Calculated properties

r2SCAN meta-GGA predicts that an extra Be atom in amorphous ZrB2 (relaxed from the largest voids, mean over sites) (remark: a learned potential made the glass) has a magnetic moment of Be (at rest) of 0 μB and a distance from Be to its nearest atom (at rest) of 1.92 Å.